1. dimorphite (As4S3) (Pnma): r²SCANh theoretical E_g (direct) 2.97 eV
2. antifluorite K₂Se (No. 225): optB88-vdW unit-cell edge length a 7.640 Å; vs experiment: a = 7.676 Å (antifluorite)